At the a relaxation time of 10 fs in r²SCAN with spin-orbit coupling level, dipotassium diselenide (KSe) (P6₃/mmc, #194) (temperature: 600, doping: 21) shows a peak power factor with electrons at 600 K for 10 fs of 8.2 μW/(cm K²) and a peak power factor with holes at 600 K for 10 fs of 12.6 μW/(cm K²).